r2SCAN gives VN (Fm-3m) (in shear on (001) along [110], other stresses relaxed) (remark: in r2SCAN the structure is unstable, or nearly so, even before it's strained; run without spin, though a magnetic state lies lower at the highest stress) a shortest V-N distance (among the unstrained crystal's neighbours, at the highest stress) of 2.02 Å and a longest V-N distance (among the unstrained crystal's neighbours, at the highest stress) of 2.29 Å.